Computed values

With r2SCAN molecular dynamics, we obtain for a recoiling N atom in Si3N4 (β-Si3N4 structure, off the threefold axes, bonded to 3 Si, 182-atom cell at 0 K, kicked about 3° off the line of one of its bonds, towards that neighbour, 3° from pointing at a bonded neighbour, 90° from the c axis, on a line that passes 0.1 Å from the Si atom 1.7 Å ahead, one trajectory after a recoil of 46.9 eV) a potential energy relative to the perfect crystal at 26.1 fs of 25.79 eV, a potential energy relative to the perfect crystal at 38.65 fs of 33.34 eV, a potential energy relative to the perfect crystal at 59.4 fs of 35.29 eV, a potential energy relative to the perfect crystal at 86.71 fs of 28.09 eV, a potential energy relative to the perfect crystal at 129.64 fs of 24.83 eV and a potential energy relative to the perfect crystal at 195.66 fs of 22.88 eV.
Calculations on the Si primary knock-on atom (PKA) in Si (space group Fd-3m) (bonded to 4 Si, 144-atom cell at 0 K, kicked along [1 0.28 0.54], 26° from pointing at a bonded neighbour, on a line that passes 1.0 Å from the Si atom 2.1 Å ahead, one trajectory after a recoil of 20.6 eV) with r2SCAN meta-GGA (remark: not checked against measurements) yield a highest potential energy of any trajectory frame, referenced to the ideal crystal of 17.77 eV.
Calculations on a recoiling Al atom in Al2O3 (corundum structure, bonded to 6 O, 190-atom cell at 0 K, kicked about 3° off the line of one of its bonds, away from that neighbour, 14° from pointing at a bonded neighbour, 61° from the c axis, on a line that passes 0.5 Å from the O atom 1.9 Å ahead, one trajectory after a recoil of 29.7 eV) with r2SCAN meta-GGA (remark: not checked against measurements) yield a highest potential energy of any trajectory frame, referenced to the ideal crystal of 23.86 eV.
With r2SCAN meta-GGA, we obtain for the C primary knock-on atom (PKA) in SiC (space group F-43m) (bonded to 4 Si, 184-atom cell at 0 K, kicked along [0.32 -0.48 1], 26° from pointing at a bonded neighbour, on a line that passes 0.8 Å from the Si atom 1.7 Å ahead, one trajectory after a recoil of 39.1 eV) (remark: not checked against measurements) a highest potential energy of any trajectory frame, referenced to the ideal crystal of 29.20 eV.
With HSE06 on r2SCAN geometries, we obtain for the Mg primary knock-on atom (PKA) in MgO (space group Fm-3m) (bonded to 6 O, 184-atom cell at 0 K, kicked about 3° off [111], 52° from pointing at a bonded neighbour, on a line that passes 0.2 Å from the O atom 3.6 Å ahead, one trajectory after a recoil of 67.5 eV) (remark: not checked against measurements) a highest potential energy of any trajectory frame, referenced to the ideal crystal of 45.54 eV.
Calculations on the N primary knock-on atom (PKA) in AlN (space group P6₃mc) (wurtzite structure, bonded to 4 Al, 192-atom cell at 0 K, kicked along [-1 0.57 0.43 0.55], 33° from pointing at a bonded neighbour, on a line that passes 1.0 Å from the Al atom 1.6 Å ahead, one trajectory after a recoil of 20.6 eV) with r2SCAN meta-GGA (remark: not checked against measurements) yield a highest potential energy of any trajectory frame, referenced to the ideal crystal of 17.62 eV.